Compound	System	Method	Remark	Result
α-cristobalite SiO2(101) with 4.9 OCH3 per nm²	surface C atom (bonded to 3 H, and to C of the adsorbate; 0.4 Å above the adsorbate-free surface's top heavy atom) beside reacted AlMe2Cl (split into CH3AlCl (on O) and C2H6 (with CH3 from the slab, with no bond to the surface)), coverage 0.61 per nm²	r2SCAN+rVV10	other products may be lower	carbon–hydrogen bond length 1.09 Å; length of the C–C bond to the adsorbate 1.52 Å
amorphous HfO2 on amorphous In3GaZn2O8	O atom (bonded to 3 Hf at 2.03 to 2.14 Å; 2.7 Å from the defect's centre; 4.0 Å into the amorphous HfO2 from the interface) at interstitial O (charge -2; 2.7 Å into the amorphous HfO2 from the interface) in a stack	PBEsol ΔSCF on HSE06 geometries	atoms' shifts narrowly missed their lab check; one small model of the interface; includes a wider rearrangement of the stack; atoms move off their sites	oxygen 1s binding energy minus its average over the interior of the amorphous HfO$_{2}$ lacking the defect -0.70 eV; initial-state component of the O 1s binding-energy shift, referenced to the average peak position inside the pristine a-HfO$_{2}$ -0.69 eV; total minus initial-state O 1s BE shift, both measured from the mean line inside the amorphous HfO$_{2}$ with the defect absent -0.01 eV
reaction AlH(Me-amd)* → Al(Me-amd)* + H* on Al/Cu-terminated η2-CuAl(001) (axes b < c < a)	Me-amd: N,N'-dimethylacetamidinate	rev-vdW-DF2	the barrier may be too low, as DFT didn't follow the whole path	aluminum-hydrogen distance in the activated complex (bond being broken) 2.79 Å; ν$_{imag}$ of the transition state (magnitude, slab frozen) 363 cm-1; Q$_{ads}$^TS (Bader, net) -0.38 e; change in forward activation energy on including zero-point energy -0.06 eV
hydroxylated monoclinic ZrO$_{2}$(001) with a bridging OH coverage of 7.5 per nm², in which 7.5 OH per nm² have been replaced by F	removal of one surface atom as ZrF4(g), 1.07 nm² slab cell	RPBE//r2SCAN+rVV10	not checked against measurements; an upper bound	ΔE$_{removal}$ at the most favorable site found, with any ligands drawn from the surface 3.18 eV